First-principles data

Crystal & Symmetry & System & experiment & Theory & Remark & Result \\
\hline
La2CuP2O & C2/m & -1.5% (001) biaxial strain & - & WC & - & density of states N(E) averaged over approximately EF ± 0.4 eV 0.169 states/eV per atom \\
Pt12CoNi2 & I4/m & - & - & r2SCAN & - & density of states N(E) averaged over approximately EF ± 0.4 eV 1.094 states/eV per atom; electron spin polarization in an energy window around EF -28.74 %; highest spin magnetic moment among all atomic sites 2.226 Bohr magnetons \\
HfTiPd4 & P42/mmc & - & - & PBEsol & - & density of states N(E) averaged over approximately EF ± 0.4 eV 0.605 states/eV per atom; total energy with respect to the Cmmm-ordered phase -7.688 meV/atom \\
Ti8Fe6IrRh & I4/mmm & - & - & r2SCAN & doubtful & density of states N(E) averaged over approximately EF ± 0.4 eV 0.560 states/eV per atom; electron spin polarization in an energy window around EF 17.21 %; arithmetic mean of the Voigt and Reuss shear moduli 82.69 GPa; Young's modulus E in the Hill approximation 202.9 GPa; c11 236.0 GPa; c12 83.16 GPa \\
Bi4SiS4 & Cc & - & - & vdW-DF & - & density of states N(E) averaged over approximately EF ± 0.4 eV 0.351 states/eV per atom \\
Cu2CrSe4 & Aem2 & - & - & r2SCAN+rVV10 & - & density of states N(E) averaged over approximately EF ± 0.4 eV 0.584 states/eV per atom; electron spin polarization in an energy window around EF 23.48 %; highest spin magnetic moment among all atomic sites 1.960 Bohr magnetons \\
Ta3NbAl12 & Im-3m & - & - & rev-vdW-DF2 & - & density of states N(E) averaged over approximately EF ± 0.4 eV 0.559 states/eV per atom \\
Ni3Pt5Si4 & C2 & - & - & PBEsol & - & density of states N(E) averaged over approximately EF ± 0.4 eV 0.376 states/eV per atom; arithmetic mean of the Voigt and Reuss shear moduli 64.10 GPa; Young's modulus E in the Hill approximation 174.7 GPa; energy per atom referenced to the I-42m-ordered phase with 75% unlike pairs 17.79 meV/atom; ν (Hill average) 0.363; polycrystalline longitudinal sound velocity 4.907 km s⁻¹ \\
NbMoSeTe3 & P-6m2 & -0.75% uniaxial strain along [1-100] & - & vdW-DF-cx & - & density of states N(E) averaged over approximately EF ± 0.4 eV 0.547 states/eV per atom \\
CoPt3 & C2/m & uud spin arrangement & CoPt3 (Cu3Au type, Pm-3m): ordered moment = 1.64 μB (for Co, atomically ordered) & r2SCAN & - & density of states N(E) averaged over approximately EF ± 0.4 eV 0.959 states/eV per atom; electron spin polarization in an energy window around EF -10.72 %; highest spin magnetic moment among all atomic sites 2.213 Bohr magnetons; energy relative to the state initialized with parallel spins 50.61 meV per Co atom \\
SrLaCu2Al12 & I4/mmm & fixed SrLaCu2Ga12 cell & - & AM05 & - & density of states N(E) averaged over approximately EF ± 0.4 eV 0.264 states/eV per atom \\
Hf5Ge3 & P63/mcm & -1.5% biaxial strain in the (0001) plane & - & r2SCAN & - & density of states N(E) averaged over approximately EF ± 0.4 eV 0.467 states/eV per atom; elastic strain energy 10.30 meV/atom; mean biaxial stress (tension positive) -5.801 GPa \\
Ba3V2O7 & I4/mmm & spins alternating (100) planes & - & r2SCAN & - & density of states N(E) averaged over approximately EF ± 0.4 eV 0.321 states/eV per atom; highest spin magnetic moment among all atomic sites 1.040 Bohr magnetons; relative energy vs. FM start 1.13 meV per V atom \\
Mo2V2S3Te5 & P3m1 & - & - & r2SCAN & - & density of states N(E) averaged over approximately EF ± 0.4 eV 0.226 states/eV per atom; electron spin polarization in an energy window around EF 3.44 %; highest spin magnetic moment among all atomic sites 1.128 Bohr magnetons \\
Nb3VSe8 & P-6m2 & - & - & r2SCAN+rVV10 & - & density of states N(E) averaged over approximately EF ± 0.4 eV 0.361 states/eV per atom; electron spin polarization in an energy window around EF -25.46 %; highest spin magnetic moment among all atomic sites 1.215 Bohr magnetons \\
Au8In2Bi & P-1 & - & - & r2SCAN & - & density of states N(E) averaged over approximately EF ± 0.4 eV 0.303 states/eV per atom \\